DFT results

ordered In$_{0.125}$Ga$_{0.875}$Sb (F$\bar{4}$3m, no. 216) | HSE06 | mean electron effective mass: 0.03 electron masses